DFT results

Compound & Symmetry & System & Functional & Remark & Formation energy [eV per atom] \\
\hline
HfTa2Se6 & C2/m & two-dimensional (2D) nanosheet, 1 monolayer & optB88-vdW & doubtful: it includes the strain energy of another functional's geometry & -0.92 \\